{"formula": "diffusion of the O vacancy along the Σ3 (112)[1-10] symmetric tilt grain boundary in rock-salt MgO", "case": "q = 0", "xc": "hybrid DFT (HSE06)", "remark": "the same calculation in r2SCAN missed its lab check; not relaxed in its magnetic state", "defect segregation energy with respect to bulk MgO (negative = bound) [eV]": -0.77}